According to PBE0, trigonal Ga11AlIn4As12Sb4 (P3m1) has a calculated largest Eg near the Fermi energy of 0.841 eV and a calculated highest occupied to lowest unoccupied eigenvalue gap of 0.841 eV.